Computed values

Formula & Case & Functional & Remark & Magnitude of the net spin population on the first reactant's atoms \\
\hline
transition state of the gas-phase oxygen transfer MoCp2 + N2O → MoOCp2 + N2 & singlet path & ωB97X-D3(BJ) & spin-contaminated & 0.11 \\